Q: What does RPBE//rev-vdW-DF2 give for Mo(110) with adsorbed SiHF (remark: the same calculation in rev-vdW-DF2 missed its lab check)?
A: The ΔEf (vs. HF(g), SiH4(g), H2(g)) is -2.41 eV.